Simulation summary

Crystal  Space group  System  Functional  Remark  Result  lab value
Gd2 O3  R-3c  temperature: 300  DFT-r2SCAN  -  r2SCAN BTE 4ph share of heat-carrying phonon scattering at T = 300 K 3.8 %; phonon mean free path at 50% cumulative lattice thermal conductivity at 300 K (BTE, r2SCAN) 99.2 nm  -
B8 Sc3 Ti1  P6/mmm  -  DFT-r2SCAN  -  logarithmic average phonon frequency ω_log in r2SCAN 54.1 meV; λ⟨ω²⟩ (r2SCAN) 1002 meV²  -
Sb4O4BrF3  P-1  -  r²SCAN+rVV10  -  bulk modulus B0 25 GPa  -
Ce4 O20 Pb3 Zr3  Pmm2  element: Zr  harmonic phonons in HSE06 (as a correction to r²SCAN's)  -  lowest zone-center optical phonon frequency (HSE06, imaginary shown as negative) -42 1/cm; maximum HSE06 phonon frequency at Γ (no NAC) 674 1/cm; wavenumber of the softest cell-doubling phonon with the HSE06 hybrid functional (negative when imaginary) -64 1/cm; largest imaginary phonon frequency (HSE06, given as negative, 0 if none) -64 1/cm; maximum phonon frequency (HSE06) 682 1/cm  -
KGa5SnP6  P3m1  (11-22) surface  DFT-r2SCAN  may be polar  E_surf 0.88 J m-2  -
ordered Hg0.25Cd0.75Se  P-4m2  -  r²SCAN+rVV10  -  ΔEf -0.60 eV per atom  -
C3 Ge1 Ta4  P63/mmc  -  r²SCAN+rVV10  -  G-modulus 138 GPa; elastic modulus 353 GPa  -
Cu1 Ni1 Sc2  Fm-3m  (211)-oriented surface, no spin  r²SCAN+rVV10  -  electron work function 3.44 eV  -
Co1 Fe3 Ni4  I4/mmm  -  DFT-r2SCAN  -  atomic volume 11.0 A^3/atom  -
Ge1 Hf1 S4 Sn1  Pnma  -  r²SCAN+rVV10  -  bulk modulus B0 34 GPa  -
chalcopyrite ZnGeAs2  I-42d  -  evGW0 from r²SCAN  -  minimum vertical QP gap in eigenvalue-only self-consistent GW with fixed W (evGW0) 1.11 eV  band gap = 1.15 eV (chalcopyrite, at Γ)
Al2 Be1 Se4  I-42m  bands: r2scan, direction: fastest, kelvin: 300, field: 100, length: 50  Monte Carlo on r²SCAN's valleys  -  electron drift mobility in the field direction from Monte Carlo simulation 250 cm² V⁻¹ s⁻¹  -
Co2 Fe6 Mn1  C2/m  (11-1)-oriented surface  DFT-r2SCAN  -  E_surf 2.52 J m-2  -
CoTe3  Pnnm  -  r²SCAN+rVV10, with independent particles  -  365 nm k value of the film 3.20; refractive index n of the film at 365 nm 2.74  -
O4 Ta1 Ti1  P-421m  -  r²SCAN+U, quasi-harmonic to first order  -  orientation-averaged CLTE at 300 K calculated with r²SCAN+U 3.5 ppm/K; r2SCAN+U mean CLTE, 300 K to 1000 K 4.6 ppm/K; mode-averaged Gruneisen parameter ⟨γ⟩ at T = 300 K calculated with r²SCAN+U 0.85; r2SCAN+U thermal pressure coefficient at 300 K 2.34 MPa/K  -
CuAlGe2N4  Pc  -  r²SCAN+rVV10  -  bulk modulus B0 201 GPa  -
Al1 Ga1 Si1 Y1  Cmcm  (130)-oriented surface  DFT-r2SCAN  -  electron work function 4.20 eV  -
Cu1 Na1 O2  Pnma  -  r²SCAN+U, harmonic  -  lowest optical phonon frequency at Γ from r2SCAN+U (negative if imaginary) 32 1/cm; highest Γ-point phonon frequency without LO-TO splitting (r2SCAN+U) 698 1/cm; lowest phonon frequency at cell-doubling wave vectors (r2SCAN+U, negative if imaginary) 18 1/cm; largest imaginary phonon frequency (r2SCAN+U, reported as negative, 0 if none) 0 1/cm; maximum phonon frequency (r2SCAN+U) 714 1/cm; average vibrational frequency from r2SCAN with a Hubbard U correction 342 1/cm  -
Pt1 Se1 Sn1  Pca21  -  DFT-HSE06  -  calculated energy band gap 0.65 eV  -
TlBaLaSi3O9  Cc  -  DFT-r2SCAN  -  atomic volume 16.2 A^3/atom  -
Mo2 O6 W1  P321  -  r²SCAN+U with independent particles and r²SCAN+U's gap, where absorption reaches 1 per μm  by direct transitions alone, 0.13 eV above the indirect gap  photon energy at α = 1 × 10⁴ cm⁻¹ 1.70 eV  -
Au2 Li1 Tl1  Cmcm  -  DFT-r2SCAN  -  ΔEf -0.23 eV per atom  -
Nb6AlSn  Pm-3  (211) surface  DFT-PBEsol  -  E_surf 2.14 J m-2  -
In1 Ir1 Li1 Ta1  F-43m  -  DFT-r2SCAN  -  atomic volume 15.8 A^3/atom  -